We ran r2SCAN on the (1 1 0) InMgLi₂ surface (space group Fm-3m) (9.4 Å thick film) and found that its WF is 3.64 eV.
We ran LDA on the (0 1 0) V₂NiSe₄ surface (space group C2/m) (5.0 Å thick film) and found that its WF is 5.24 eV.